r²SCAN with HSE06 band edges predicts that a neodymium-for-cadmium substitution ($\mathrm{Nd_{Cd}}$) in ordered Cd$_{0.2}$Zn$_{0.8}$Se (R3m) (under the most favorable growth conditions for the defect) has a formation energy with the Fermi level at midgap of 1.01 eV.
r²SCAN with HSE06 band edges gives the oxygen self-interstitial ($\mathrm{O_{i}}$) in γ-YDS (P2$_{1}$/c) (under the most favorable growth conditions for the defect) a formation energy with the Fermi level at midgap of 1.21 eV.